First-principles data

| Compound | Symmetry | Case | Theory | Remark | Result |
|---|---|---|---|---|---|
| TaAl3 | I4/mmm, no. 139 | (101) cleavage, D0_22 structure, stepped crack plane in a 5.04 × 7.40 Å oblique cell (angle 73°) | PBEsol on rescaled r2SCAN geometries | not checked against measurements; may be of another magnetic state | relaxed work of separation (both faces together, for the lowest structure found in r2SCAN) 4.13 J/m² |
| InP | F-43m, no. 216 | (100) cleavage, complementary P- and In-terminated surfaces, initial interplanar distance 1.48 Å at the cleavage plane | r2SCAN+rVV10 on r2SCAN geometries | not checked against measurements; the clean faces are a reconstruction, which may need heat to form; may depend on the slab's thickness | relaxed work of separation (both faces together, in the 1×1 cell) 3.24 J/m² |
| SiC | F-43m, no. 216 | (100) cleavage, cut between planes 1.09 Å apart, Si-terminated on one side and C-terminated on the other, reconstructed in a 4.35 × 4.35 Å cell | HSE06 on r2SCAN geometries | not checked against measurements; may depend on the slab's thickness | relaxed work of separation (both faces together, for the lowest structure found in r2SCAN) 7.11 J/m² |
| Pt2Si | I4/mmm, no. 139 | (110) cleavage, complementary Pt- and Si-terminated surfaces, initial interplanar distance 1.39 Å at the cleavage plane | RPBE on rescaled r2SCAN geometries | not checked against measurements | relaxed work of separation (both faces together, in the 1×1 cell) 3.30 J/m²; rigid work of separation (both faces together, unrelaxed) 3.50 J/m²; peak traction (in rigid separation, estimated at r2SCAN's peak opening) 26.7 GPa |
| NiGe | Pnma | cleavage on the (001) plane, MnP-type structure, axes b < a < c, cut between atomic planes 1.00 Å apart, with Ge outermost on both sides | r2SCAN | not checked against measurements | relaxed work of separation (both faces together, in the 1×1 cell) 3.15 J/m²; rigid work of separation (both faces together, unrelaxed) 3.38 J/m²; peak traction (in rigid separation) 22.9 GPa; opening at the peak traction 0.6 Å; rigid work of separation per broken bond 0.65 eV |
| Rh | Fm-3m | cleavage through a sheet of In on Rh sites in the (111) plane, 4.0 In per nm² or 1 per 4 primitive cells of the plane, neutral cell, cut between atomic planes 2.19 Å apart | PBEsol on rescaled r2SCAN geometries | not checked against measurements; may be of another magnetic state | relaxed work of separation (both faces together) 4.09 J/m² |
| Ir | Fm-3m, no. 225 | (111) cleavage through a layer of substitutional Sn on Ir sites, 3.91 Sn atoms/nm² (1 per 4 primitive surface cells), charge-neutral supercell, cleaved between atomic layers 2.22 Å apart | r2SCAN+rVV10 on r2SCAN geometries | not checked against measurements | relaxed work of separation (both faces together) 4.76 J/m² |
| Ir3Ta | Pm-3m, no. 221 | (111) cleavage, AuCu₃-type structure, d = 2.25 Å at the cleavage plane, both halves Ir+Ta-terminated | r2SCAN | not checked against measurements | relaxed work of separation (both faces together, in the 1×1 cell) 5.86 J/m²; rigid work of separation (both faces together, unrelaxed) 6.12 J/m²; peak traction (in rigid separation) 44.9 GPa; opening at the peak traction 0.51 Å; rigid work of separation per broken bond 0.84 eV |
| BeSe | F-43m, no. 216 | (100) cleavage, complementary Se- and Be-terminated surfaces, initial interplanar distance 1.29 Å at the cleavage plane | PBEsol on rescaled r2SCAN geometries | not checked against measurements; may depend on the slab's thickness | relaxed work of separation (both faces together, in the 1×1 cell) 5.01 J/m²; rigid work of separation (both faces together, unrelaxed) 5.08 J/m² |